DFT results

Task: estimate the LDA result for C<sub>4</sub>LuMn<sub>4</sub>Sc (F222, No. 22) (remark: doubtful: it includes the strain energy of another functional's geometry).
Answer: energy of mixing from ScMn2C2 and LuMn2C2 in the Fddd structure 2.304 meV/atom